* ordered Mg<sub>0.75</sub>Cd<sub>0.25</sub>Te (P-43m), substitutional As impurity at the Mg site, an ordered alloy: r²SCAN+rVV10 Bader charge of the As atom in charge state +1 0.31 e, Bader charge of the As atom in charge state 0 0.17 e, Bader charge of the As atom in charge state -1 -0.22 e, Bader charge of the As atom in charge state -2 -0.71 e
* Bi<sub>3</sub>SbTe<sub>6</sub> (R-3m), interstitial As atom, an ordered alloy: r²SCAN+rVV10 Bader charge of the As atom in charge state +3 0.27 e, Bader charge of the As atom in charge state +1 0.01 e, Bader charge of the As atom in charge state -1 -0.32 e